Computed values

We ran PBEsol ΔSCF on r²SCAN+rVV10 geometries on an N atom (in C6H18HfN3; bonded to 2 C and Hf; one of 2 alike) of the adsorbed product of the step O-Hf(NEtMe)3* + NH3 → O-Hf(NH2)(NEtMe)2* + HNEtMe (earlier: Hf(NEtMe)4 binds at O-H and loses NEtMe as HNEtMe) on (101) face of alpha-cristobalite SiO2 carrying 4.9 hydroxyls per square nanometre as single silanols (coverage 0.61 per nm²) (remark: not checked against measurements; the product may have lower forms) and found that its core-level N 1s binding-energy shift (relative to N bonded to 2 C and Hf in gaseous Hf(NEtMe)4) is 0.08 eV.
When an N atom (bonded to 2 C and Sn, and to Si of the surface) of intact adsorbed Sn(NMe2)4 on amorphous Si3N4 with 4.3 NH2 and 4.3 NH per nm² (coverage 0.86 per nm²) is calculated with HSE06 ΔSCF on r²SCAN+rVV10 geometries (remark: not checked against measurements; one small patch, and a learned potential made the glass; the surface is metastable, as it has a lower form; partly dissociated, with a bond stretched by over 18%; a bond of the surface opens), the core-level N 1s binding-energy shift (relative to N bonded to 2 C and Sn in gaseous Sn(NMe2)4) is 0.26 eV.